Computed values

Sn3ZnO4 [Pmm2], sheet, 2 layers by r2SCAN+D3(BJ) -> calculated band gap 1.35 eV
CuPt-ordered GaInSb2 [R3m], neutral V_Ga, 28-atom cell, from the pure elements by PET-MAD-S 1.6 (machine-learned potential) -> defect formation energy 2.39 eV